AuNiSb (F-43m), substitutional Ag impurity at the Au site, 1 in 8
functional: r2SCAN
a: 6.032 Å
⟨d⟩ from the doped site to its 4 NNs: 2.622 Å
change in cell volume per atom: -0.009 %

LiRuO<sub>3</sub> (C2/m)
functional: MACE-MPA-0 (machine-learned potential)
formation enthalpy: -1.36 eV per atom

InCl<sub>3</sub> (C2/m)
functional: HSE06+BSE
E<sub>b</sub> (lowest direct exciton): 1.310 eV
photon energy of the first optically allowed exciton resonance: 3.908 eV
n(589 nm) with excitonic effects: 1.921

In<sub>7</sub>P<sub>6</sub>As (Cm)
functional: PBEsol+D3(BJ)
remark: doubtful: it includes the strain energy of another functional's geometry
formation enthalpy: -0.13 eV per atom

B2 UAs
functional: HSEsol
D(E) averaged from about 0.2 eV below to about 0.2 eV above E<sub>F</sub>: 0.495 states/eV per atom
spin polarization around the Fermi energy: 65.54 %
largest atomic spin magnetic moment: 2.414 μB
experiment: UAs (NaCl type, Fm-3m): ordered moment 1.9 μB (for U, type I phase, 63-127 K)

CrNi<sub>3</sub>S<sub>4</sub> (P-43m), substitutional Cl impurity at the S site, 1 in 16
functional: PBEsol
a: 5.129 Å
⟨d⟩ from the doped site to its 4 NNs: 2.311 Å
change in cell volume per atom: 0.276 %

Ti<sub>5</sub>Si<sub>3</sub>O (P6<sub>3</sub>/mcm), neutral N interstitial defect, 36-atom cell
functional: HSE06
D(E) averaged from about 0.4 eV below to about 0.4 eV above E<sub>F</sub>: 0.349 states/eV per atom

RbPbTlBr<sub>6</sub> (P312), (11-20) slab, 7.5 Å film
functional: PET-OMAD-S (machine-learned potential)
surface energy: 0.07 J/m^2

Au6AgIn3 (P21/m)
functional: r2SCAN
D(E) averaged from about 0.4 eV below to about 0.4 eV above E<sub>F</sub>: 0.286 states/eV per atom

Mn<sub>2</sub>Ge, (10-10) thin film, about 14 Å thick
functional: BLYP
calculated electronic band gap: 0.00 eV

W<sub>2</sub>S<sub>5</sub>O (I4/mmm)
functional: SOGGA
remark: doubtful: the cell and its end members may not have kept one structure
mixing enthalpy with respect to Pm-3m WO<sub>3</sub> and Pm-3m WS<sub>3</sub>: 41.87 meV atom⁻¹

Pd<sub>8</sub>AgGa<sub>2</sub> (C2/m)
functional: r2SCAN
min. internuclear distance: 2.510 Å